Simulation summary

substitutional Sn on the Nb site in amorphous Ni60Nb40, mean over sites by PBEsol on r2SCAN geometries (remark: not checked against measurements; a learned potential made the glass; only 1 site gave a value; sites were chosen for an easy hop of the host's atom) -> binding energy to a neighbouring Nb vacancy (positive if they attract) -0.03 eV